Calculated properties

rev-vdW-DF2 predicts that Hf₄Zr [I4/m] has a calculated E_gap of 0.0 eV.

PET-OMAD-S (machine-learned potential) gives SrCa₂Al [P4mm] an elastic stiffness constant C44 of 18.29 GPa, a Poisson's ratio (Voigt–Reuss–Hill average) of 0.261, a vL (polycrystal) of 4.013 km/s, a shear sound speed (polycrystalline) of 2.283 km/s and an elastic-constant Debye temperature TD of 230.9 K.